{"compound": "VTaO₅", "space_group": "P2₁/m", "method": "DFT-LDA", "remark": "doubtful", "mean electron mass [electron masses]": 2.89}
{"compound": "PbSnGe₂", "space_group": "R3m", "system": "under uniaxial strain of -0.5% in the [0001] direction", "method": "RPBE", "volume [Å³ per atom]": 32.9}
{"compound": "Be₃HgS₃Se", "space_group": "P3m1", "method": "GGA-PBEsol", "remark": "doubtful", "static permittivity": 10.3}
{"compound": "Pb₄Zn₄CoY₂", "space_group": "Pmm2", "system": "under biaxial strain of -1% in the (010) plane", "method": "GGA-PBE", "density of states within about 0.4 eV of the Fermi level [states/eV per atom]": 0.499, "energy relative to the unstrained cell [meV/atom]": 1.465, "mean in-plane stress, positive in tension [GPa]": -1.012}
{"compound": "Se", "space_group": "C2/m", "system": "at 4 GPa", "method": "GGA-PBEsol", "remark": "doubtful: the k-mesh, or the interpolation on it, may be too coarse", "density of states within about 0.2 eV of the Fermi level [states/eV per atom]": 0.166}
{"compound": "Ca2Ti2MnO8", "space_group": "C2/m", "system": "-1% biaxial strain in the (001) plane", "method": "GGA-PBEsol", "remark": "without LO-TO splitting", "top optical phonon [cm⁻¹]": 683}
{"compound": "Li2PtPdZn4", "space_group": "R-3m", "system": "-3% uniaxial strain along [11-20]", "method": "MACE-MPA-0 (machine-learned potential)", "volume [Å³ per atom]": 14.3}
{"compound": "Y₃Si₆N₁₁", "space_group": "P4bm", "method": "GGA-PBEsol", "volume [Å³ per atom]": 11.8}